r²SCAN run on ZrPdIn5 intermetallic (space group #123), Ni_Pd defect, 1 in 4 finished: substitution energy E_sub = 0.8 eV
SevenNet-0 (machine-learned potential) run on Sc2IrNi3 intermetallic (space group #166), Lu_Sc defect, 1 in 8 finished: substitution energy E_sub = 0.1 eV
r²SCAN run on lithium copper aluminum selenide LiCuAl2Se4 (space group #82), Zn_Li defect, 1 in 8 (remark: doubtful) finished: substitution energy E_sub = 3.1 eV
optB88-vdW run on tantalum tetratelluride (TaTe4) (space group #15), Al_Ta defect, 1 in 6 (remark: doubtful: it includes the strain energy of another functional's geometry) finished: substitution energy E_sub = 1.1 eV
r²SCAN run on cubic perovskite BaFeO3, Lu_Ba defect, 1 in 8 (remark: doubtful: it includes the strain energy of another functional's geometry) finished: substitution energy E_sub = -1.8 eV
optB86b-vdW run on TiN3Cl3 (space group P-1), I substituting for Cl (site 2 of 3), 1 in 12 (remark: doubtful: it includes the strain energy of another functional's geometry) finished: substitution energy E_sub = 0.9 eV
optB88-vdW run on Ba3BrInSe4 (space group #69), Cl_Br defect, 1 in 4 (remark: doubtful: it includes the strain energy of another functional's geometry) finished: substitution energy E_sub = -0.4 eV
PBEsol run on Cr5S8 (space group C2/m), O substituting for S (site 2 of 3), 1 in 16 (remark: not the ground state) finished: substitution energy E_sub = -1.3 eV
mBEEF run on AlAs2Ga3P2 (space group #115), Zn_Al defect, 1 in 4 (remark: doubtful: it includes the strain energy of another functional's geometry) finished: substitution energy E_sub = 1.6 eV
vdW-DF run on LuPtAl intermetallic (space group #62), Zr_Lu defect, 1 in 8 (remark: doubtful: it includes the strain energy of another functional's geometry) finished: substitution energy E_sub = 0.5 eV
PBEsol run on MgCN2 (space group I-42d), B substituting for C, 1 in 8 finished: substitution energy E_sub = 1.1 eV
SevenNet-0 (machine-learned potential) run on SeTeW (space group #59), P_Se defect, 1 in 8 (remark: doubtful: it includes the strain energy of another functional's geometry) finished: substitution energy E_sub = 0.4 eV
vdW-DF2 run on NbS8Se2Sn4 (space group #164), Cl_Se defect, 1 in 6 (remark: doubtful: it includes the strain energy of another functional's geometry) finished: substitution energy E_sub = -1.3 eV
HSE06 run on Au3Ag intermetallic (space group #139), Li_Au defect (site 1 of 2), 1 in 24 finished: substitution energy E_sub = -1.0 eV
vdW-DF2 run on strontium thallium oxide SrTl2O2 (space group #166), In_Tl defect, 1 in 14 (remark: doubtful: it includes the strain energy of another functional's geometry) finished: substitution energy E_sub = -0.1 eV
r²SCAN run on CGe9 (space group #160), Al_Ge defect (site 8 of 9), 1 in 36 finished: substitution energy E_sub = 0.0 eV
vdW-DF3-opt1 run on 1T-platinum disulfide (space group #164), Sc_Pt defect, 1 in 9 finished: substitution energy E_sub = -2.6 eV
PBEsol run on rubidium scandium thallium iodide RbScTl2I6 (space group #146), Pb_Tl defect (site 1 of 2), 1 in 6 finished: substitution energy E_sub = 1.2 eV
MS0 run on potassium telluride K2Te5 (space group #12), Br_Te defect (4-fold site), 1 in 20 (remark: doubtful: it includes the strain energy of another functional's geometry) finished: substitution energy E_sub = 0.4 eV
PET-MAD-S 1.6 (machine-learned potential) run on molybdenum platinum silicide MoPt2Si3 (space group #26), Pd_Pt defect (10-fold site), 1 in 8 finished: substitution energy E_sub = 0.3 eV
N12 run on Nb6VPd intermetallic (space group #139), Pt_Pd defect, 1 in 4 (remark: doubtful: it includes the strain energy of another functional's geometry) finished: substitution energy E_sub = -1.0 eV
rVV10 run on 1T'-tantalum ditelluride (space group #12), Sb_Te defect (site 3 of 3), 1 in 18 finished: substitution energy E_sub = 0.8 eV
r2SCAN+D3(BJ)-ATM run on Sr5Zn6 (space group C2/m), Mg substituting for Zn (site 3 of 3), 1 in 18 finished: substitution energy E_sub = 0.6 eV
r²SCAN run on Ba2RuIrGa6 (space group Fm-3m), Ni substituting for Ru, 1 in 4 (remark: doubtful) finished: substitution energy E_sub = 0.8 eV
HSE06+D3(BJ) run on zirconium tin selenide ZrSn3Se8 (space group #10), In_Sn defect (site 1 of 2), 1 in 9 (remark: doubtful: it includes the strain energy of another functional's geometry) finished: substitution energy E_sub = 0.6 eV
r2SCAN+SOC run on zirconium aluminum carbide Zr3AlC (space group #63), Na_Zr defect (15-fold site), 1 in 18 (remark: doubtful: it includes the strain energy of another functional's geometry) finished: substitution energy E_sub = 3.2 eV
r2SCAN+rVV10 run on In5Al3As2Sb6 (space group Pm), Te substituting for As (next to 3 Al and 1 In), 1 in 4 (remark: doubtful) finished: substitution energy E_sub = 0.6 eV
r2SCAN+SOC run on Sc3Zr intermetallic (space group #187), Nb_Zr defect, 1 in 9 (remark: doubtful: it includes the strain energy of another functional's geometry) finished: substitution energy E_sub = 0.5 eV
r2SCAN+rVV10 run on indium gallium antimonide In2Ga5Sb7 (space group #119), Si_Ga defect (site 1 of 3), 1 in 10 (remark: doubtful) finished: substitution energy E_sub = 1.4 eV
MACE-MPA-0 (machine-learned potential) run on GeSi (space group #25), Mg_Si defect (site 3 of 5), 1 in 16 finished: substitution energy E_sub = 0.9 eV
revTPSS run on Ge2IrNiSi2 (space group #166), As_Ge defect, 1 in 8 (remark: doubtful: it includes the strain energy of another functional's geometry) finished: substitution energy E_sub = 0.2 eV
PET-MAD-S 1.6 (machine-learned potential) run on monoclinic Nb6C5 (space group C2/m), Cd substituting for Nb (site 2 of 2), 1 in 18 finished: substitution energy E_sub = 4.6 eV